| compound | case | functional | remark | log10 of the reactive sticking coefficient at 300 °C, neglecting site blocking by the layer |
|---|---|---|---|---|
| reaction Rh(MeCp)(chd)* → Rh(chd)* + (MeCp)* on Rh(211) precovered with 1.7 (MeCp) per nm² | 1.78 nm² cell, chd: 1,3-cyclohexadiene | harmonic transition-state theory on optB88-vdW//rev-vdW-DF2 | the same calculation in rev-vdW-DF2 missed its lab check on clean surfaces' barriers; the layer has a lower arrangement that the search missed; the barrier may be far too high, as the top wasn't joined to the reactant; no saddle, as the path falls straight to the products; may be too fast, as any rise to the separated fragments isn't counted | 0.0 |
| the reaction AlH3(N(CH3)3)* → AlH2(N(CH3)3)* + H* on Al-terminated γ-TiAl(110) precovered with 8.8 Cl per nm² | 1.37 nm² cell | harmonic transition-state theory on rev-vdW-DF2 | this method missed its lab check on clean surfaces' barriers; the layer has a lower arrangement that the search missed; the surface itself rearranges; counts from the reactant's rearranged layer; the search may have missed a lower arrangement of the layer; may include a further rebuilding of the surface; the layer is metastable; no saddle, as the path falls straight to the products; may be too fast, as any rise to the separated fragments isn't counted | 0.0 |
| the reaction SiH2Cl2* → SiH2Cl* + Cl* on Co/Si-terminated CoSi(100) precovered with 3.4 CH2CHCH2 per nm² | 1.17 nm² cell | harmonic transition-state theory on RPBE//rev-vdW-DF2 | the saddle has no imaginary mode on a rigid slab; the layer rearranges into a higher form than its reference, and a lower one may exist | -14.4 |
| surface reaction CH₃CH(CH₃)OH* → CH₃C(CH₃)OH* + H* over Ir(111) at a Me-amd coverage of 2.5 per nm² | 1.61 nm² cell, Me-amd: N,N'-dimethylacetamidinate | harmonic transition-state theory on RPBE//rev-vdW-DF2 | any barrier to entering the layer is left out; may be too fast, as any rise to the separated fragments isn't counted | -20.5 |